First-principles data

The reaction Al-O + H2S → Al-SH + H-O of one molecule with one Al-O bond in amorphous Al2O3 (at one 1.75 Å bond picked as typical, with the attacked Al bonded to 4 O, and the leaving O to 3 Al at angles of 123° and 132° to the bond) was studied in r2SCAN on r2SCAN+rVV10 geometries (remark: the same calculation in r2SCAN+rVV10 missed its lab check on reaction energies; a learned potential made the glass; other bonds change too; the search is unsure in glasses with a metal; the attacked bond doesn't fully break), where its reaction energy (from the free gas and the empty glass, negative if favourable) equals 3.55 eV.

Within HSE06-D3(BJ)//r2SCAN+rVV10, the etch step (*Ge)2(*GeCl)SiCl + Cl(g) → (*Ge)2SiCl2 + *GeCl• (Cl• breaking the Si-Ge dimer bond, from the Si side; Ge in place of three of the site's Si neighbours) on dimer-reconstructed Si(100)-(2×1) surface with each dimer atom capped by one Cl (1.18 nm² surface cell) (remark: this method missed its lab check on barriers; its electronic state is in doubt; other bonds change too; semilocal DFT tends to lower or remove radicals' barriers; the etchant has already bound at the start; the saddle covers only part of the step; the saddle may be that of another motion) is found to have a reverse barrier of 0.96 eV.

Within ωB97M-V/C-PCM//B3LYP-D4, the aqueous cleavage of the Si-H bond of Si-H at a corner of a ten-atom cage cut from silicon and capped with H, as on a (111) face (a cluster model of silicon) by water (+3 explicit H2O, pure H2O, associative) (remark: this method missed its lab check; in ωB97M-V/SMD it lies below a neighboring minimum, so is no barrier from that side) is found to have a Gibbs energy of the first transition state relative to the separated reactants (Si-O forms and 2 H transfers, 25 °C) of 125.7 kJ/mol.

Within RPBE//r2SCAN+rVV10, an inhibitor layer of butanal (bound by butanal → C4H7O* + ½ H2) on bare Ru(0001) (1.57 nm² cell) (remark: r2SCAN+rVV10 missed its lab check on layers' densities and losses) is found to have a reaction energy per added molecule (from 0 to 0.6 per nm²) of 0.09 eV, a reaction energy per added molecule (from 0.6 to 1.3 per nm²) of 0.29 eV, a reaction energy per added molecule (from 1.3 to 1.9 per nm²) of -0.24 eV, a reaction energy per added molecule (from 1.9 to 2.5 per nm²) of 0.84 eV, a reaction energy per added molecule (from 2.5 to 3.2 per nm²) of 0.59 eV and a reaction energy per added molecule (from 3.2 to 3.8 per nm²) of 0.87 eV.

An O atom (bonded to 3 In at 2.14 to 2.18 Å) in amorphous In-Ga oxide (In:Ga = 3:1) (defect-free, quenched sample 4) was studied in r²SCAN (remark: such values missed their lab check; a learned potential made the glass), where its quadrupole coupling C_Q of ¹⁷O equals 4.97 MHz and its field-gradient asymmetry η equals 0.15.

the (111)/(110) interphase boundary between fcc rhodium and CsCl-structure IrAl (stacking listed from the bottom, 10:5 coincidence supercell, up to 2.7% strain, close-packed rows aligned) was studied in PBEsol + SOC + Landauer transport (remark: the same calculation in r2SCAN missed its lab check on sharp joins of pure metals; an idealized interface), where its specific resistance equals 4.83 fΩ m², its mean electron reflection probability (incident from the lower Rh) equals 93.0 %, its mean electron reflection probability (incident from the upper IrAl) equals 51.5 % and its Landauer conductance per area equals 0.1496 ×10¹⁵ S/m².

H_i point defect near the interface of a-Al2O3 on a-In3GaZn2O8 (5.8 Å deep in the amorphous Al2O3 measured from interface #1, number of bonds: 1 to O for charge +1 e, 2 to Al for charge -1 e) was studied in r²SCAN (remark: one site in one model; one charge is only metastable; its depth differs with its charge; the same calculation in HSE06 missed its lab check), where its transition level above valence band of amorphous In3GaZn2O8 (+1/0) equals 4.12 eV and its transition level above valence band of amorphous In3GaZn2O8 (+1/-1) equals 2.61 eV.

one Sc atom on a substrate-free 1T-ZrS2 single layer with an isolated S vacancy in the upper atomic plane of S was studied in rev-vdW-DF2 on r2SCAN+rVV10 geometries (remark: the same calculation in r2SCAN+rVV10 missed its lab check; may not be converged), where its energy relative to the free atom (at the transition state for passing through) equals -3.05 eV and its energy relative to an adatom on the pristine sheet (at the transition state for passing through) equals 1.87 eV.